We ran r²SCAN on the Ge$_6$La$_5$Th$_3$(100) surface (Amm2) and found that its E$_{surf}$ is 0.9 J/m².
When the (001) surface of LiScHf4Zr15O39 (P1) is calculated with r²SCAN, the E$_{surf}$ is 1.2 J/m².
When the (112) surface of Cs2AgYBr4Cl2 (I4/mmm) is calculated with r2SCAN+rVV10, the E$_{surf}$ is 0.3 J/m².
We ran r²SCAN on the ErGa$_2$Pt$_5$(114) surface (I4/mmm) and found that its E$_{surf}$ is 1.4 J/m².
We ran r²SCAN on the Ti$_2$W(20$\bar{2}$1) surface (P$\bar{3}$m1) and found that its E$_{surf}$ is 2.4 J/m².
When the Au$_2$InIrZr$_2$(010) surface (Amm2) is calculated with DFT-LDA, the E$_{surf}$ is 1.1 J/m².
We ran r²SCAN on the Pb$_2$Sc(10$\bar{1}$3) surface (P6$_2$22) and found that its E$_{surf}$ is 0.6 J/m².
We ran r²SCAN on the Ag$_2$NaTe$_2$(01$\bar{1}$1) surface (P$\bar{3}$m1) and found that its E$_{surf}$ is 0.2 J/m².
We ran r²SCAN on the Al$_2$C$_2$Sr(105) surface (I4/mmm) and found that its E$_{surf}$ is 1.2 J/m².
We ran r²SCAN on the C$_2$HfTa$_2$(0001) surface (R$\bar{3}$m) and found that its E$_{surf}$ is 3.1 J/m².
When the (10-11) surface of Ba3CrN3 (P63/m) (no spin) is calculated with r²SCAN, the E$_{surf}$ is 0.6 J/m².
We ran r²SCAN on the (100) surface of Mg11BeSnSi11As24 (P1) and found that its E$_{surf}$ is 0.8 J/m².
We ran r²SCAN on the Ag$_3$Hg$_2$Mg$_2$Na$_2$S$_{14}$Tl$_5$(601) surface (C222) and found that its E$_{surf}$ is 0.4 J/m².
When the Ca$_2$LiNZn(211) surface (P4/mmm) is calculated with r²SCAN, the E$_{surf}$ is 0.5 J/m².
When the (100) surface of K2AlH5 (P4/mmm) is calculated with r²SCAN, the E$_{surf}$ is 0.3 J/m².
When the BiCuS$_3$Sr(132) surface (Cmcm) is calculated with r²SCAN, the E$_{surf}$ is 0.5 J/m².
When the Re$_5$WZr$_3$(201) surface (Cmcm) is calculated with r²SCAN, the E$_{surf}$ is 3.1 J/m².
We ran r2SCAN+rVV10 on the Ba$_3$GaSb$_3$(001) surface (Cmce) and found that its E$_{surf}$ is 0.4 J/m².
When the CaIn$_2$Se$_4$(011) surface (Fddd) is calculated with r2SCAN+rVV10 (remark: perhaps lowered by a distortion), the E$_{surf}$ is 0.5 J/m².
When the GeKO$_4$Y(010) surface (Pnma) is calculated with r2SCAN+rVV10 (remark: may be polar), the E$_{surf}$ is 1.1 J/m².
When the (100) surface of Rb2WO4 (C2/m) is calculated with r²SCAN, the E$_{surf}$ is 0.2 J/m².
We ran r2SCAN+rVV10 on the MgO$_2$Rb$_2$(121) surface (Ibam) and found that its E$_{surf}$ is 0.6 J/m².
We ran r²SCAN on the (001) surface of Na2Mo3Se4 (P-1) and found that its E$_{surf}$ is 0.4 J/m².
When the (10-17) surface of KSc(CO3)2 (R-3) is calculated with r²SCAN, the E$_{surf}$ is 0.5 J/m².